Computed values

At the HSE06 ΔSCF on r2SCAN+rVV10 geometries level, a Sn atom (in C8H21N2Sn; bonded to 2 N and C, and to O of the surface) of the adsorbed product of the step O-H* + Sn(tBu)(NMe2)3 → O-Sn(tBu)(NMe2)2* + HNMe2 on SiO2(101) (α-cristobalite, single SiOH: 4.9 nm⁻²) (θ = 0.61 nm⁻²) (remark: its lab check passed, but had no case like this; its calibration, in a metal, may not carry over; the product may have lower forms) shows a binding energy E_b of the tin 3d5/2 level with respect to the vacuum level of the surface without adsorbates (calibrated to one measured line) of 492.58 eV.
At the BEEF-vdW on rev-vdW-DF2 geometries level, an ordered monolayer of the amine C18H39N (R-NH2 → RNH2*, R = octadecyl) on bare MgO(100) surface (remark: not checked against measurements; a small difference, which magnifies errors) shows a reaction energy ΔE_r per molecule inserted into the monolayer (from 3.25 to 3.79 molecules/nm², negative if downhill) of -0.8 eV and a reaction energy ΔE_r per molecule inserted into the monolayer (from 3.79 to 4.55 molecules/nm², negative if downhill) of -1.9 eV.
At the HSE06 ΔSCF on r2SCAN+rVV10 geometries level, a surface Hf atom (bonded to 6 O, and to As of the adsorbate; 1.1 Å below the adsorbate-free surface's top heavy atom) beside intact adsorbed AsH3 on bare monoclinic HfO2(-111) (coverage 0.76 per nm²) (remark: its lab check passed, but had no case like this; its calibration, in a metal, may not carry over; less sure for a transition metal in a compound) shows a binding energy E_b of the hafnium 4f7/2 level with respect to the vacuum level of the surface without adsorbates (calibrated to one measured line) of 21.75 eV.
According to optB88-vdW on rev-vdW-DF2 geometries, an ordered monolayer of the alcohol C10H5F17O (R-OH → RO* + H*, R = 1H,1H,2H,2H-perfluorodecyl, H* on a surface anion) on bare tetragonal SrTiO3(001), SrO-ended (3.3 molecules per nm², 1 per cell) (remark: not checked against measurements) has an energy change per molecule on reaction of the gas with the uncoated surface (negative if energy is released) of -2.52 eV.
According to r2SCAN+rVV10, the reaction Zn-O + HBr → Zn-Br + H-O of one molecule with one Zn-O bond in amorphous InGaZnO4 network (local environment of one typical 1.98 Å bond: 4 O around the attacked Zn, 3 Zn and 1 In around the departing O, with angles of 86°, 109° and 114° to the bond at the latter) (remark: a learned potential made the glass; other bonds change too; the molecule falls apart with no barrier; the attacked bond doesn't fully break; includes a lasting rearrangement of the glass) has a ZPE correction to the reaction energy (from the gas-phase molecule and pristine glass) of 0.17 eV.
According to r2SCAN + T-matrix and Boltzmann transport, a vanadium-on-Ga substitution in beta-gallium sesquioxide [C2/m, monoclinic] (octahedral Ga site, +2 charge state, free-carrier scattering neglected, defect concentration 1×10²⁰ cm⁻³, directionally averaged) (remark: this method missed its lab check on dopants that give free carriers; the defect's scattering is probably a little low; the change in the bonds probably reaches beyond the atoms calculated) has a κ_lat at 300 K with the defect modeled as a pure force-constant perturbation of 15.0 W m⁻¹ K⁻¹.
According to r²SCAN, a Re–H defect pair (Re_Mo–H_i) in molybdenite (moly disulfide) [P63/mmc, hexagonal] (2H structure, lattice parameters fixed at measured values, net charge 0) has a Bader charge of one S atom 0.7 Å from the defect center of -0.36 e, a Mo Bader charge averaged over 2 atoms located 2.3 Å from the center of the defect of 1.23 e, a Bader charge of one S atom 2.8 Å from the defect center of -0.60 e, a S Bader charge averaged over 2 atoms located 2.9 Å from the center of the defect of -0.58 e, a S Bader charge averaged over 2 atoms located 3.5 Å from the center of the defect of -0.62 e and a S Bader charge averaged over 2 atoms located 4.0 Å from the center of the defect of -0.63 e.
According to PBEsol on rescaled r2SCAN geometries, the defect pair of copper and off-center chlorine, each replacing one ruthenium atom, in elemental ruthenium [P63/mmc, hexagonal] (96-site cell, d_pair = 3.50 Å, site-to-site distance 3.79 Å, 2 host neighbors in common, CN(Cl–Ru) = 3) (remark: the same calculation in r2SCAN missed its lab check on indium's pairs in Cu and Ag; may include binding to the vacancy beside Cl) has a binding energy (positive for attraction) of 0.015 eV.
According to HSE06 on r2SCAN+rVV10 geometries, polar orthorhombic (Pca21) HfO2 with Er on 6.25% of the cation sites and compensating vacancies on 1.56% of the O sites ((111) thin film, in-plane biaxial strain 0%, one Hf30Er2O63 quasirandom supercell, homogeneous ferroelectric switching along the polar/spacer layer-exchange path) (remark: not checked against measurements) has a ΔE_sw (switching barrier) of 62.1 meV per formula unit.
At the r2SCAN+rVV10 level, the reaction Zn-O + H2O → Zn-OH + H-O of one molecule with one Zn-O bond in amorphous ZnSnO3 network (representative Zn–O bond of 2.06 Å, attacked Zn 5-coordinated by O, leaving O bonded to 2 Sn and 2 Zn at 104°, 109° and 110° to the bond, transition state) (remark: a learned potential made the glass; other bonds change too; the highest of 2 saddles; the H passes by way of another atom; a higher saddle may lie on the way) shows a ν_imag (rest of the glass frozen) of 245 1/cm, a Zn–O distance for the scissile bond (attacked to departing atom) of 2.51 Å, a Zn–O distance (attacked atom to the molecule's O) of 2.13 Å, a r(O_mol···H_transferred) of 1.55 Å and an O···H distance (leaving atom to transferred atom) of 1.03 Å.
According to PBEsol on HSE06 geometries, In on the P site (InP) in indium monophosphide (charge 0, spin 1, about C3v symmetry, nucleus: P with 4 In at 2.55 to 2.56 Å, 8.37 Å from the atom with the most spin, mean of 6 alike) has a spin-up minus spin-down electron count in the atom's Voronoi cell of 0.021 electrons.
According to r2SCAN with half a core hole, an O atom (neighbours Ga at 1.84 Å (which has 4 O), Zn at 1.87 Å (4 O), In at 2.19 Å (6 O); 2.65 Å from the defect) at an O vacancy (charge +2; the missing O was bonded to 2 In and 1 Zn; nearest metals In at 2.3 Å, In at 2.5 Å, Zn at 2.8 Å, Ga at 2.9 Å and Ga at 3.0 Å) in a-In–Ga–Zn–O with cation ratio In:Ga:Zn = 2:1:3 (broadening width 1 eV, energies corrected to reproduce the experimental peak in ZnO) (remark: not checked against measurements; a learned potential made the glass) has an O K-edge absorption cross section at the 1st of 3 peaks of 0.93 Mb, a maximum cross-section σ_max of O K-edge absorption peak 2 of 3 of 1.11 Mb and an O K-edge XANES peak cross-section (peak 3 of 3) of 0.48 Mb.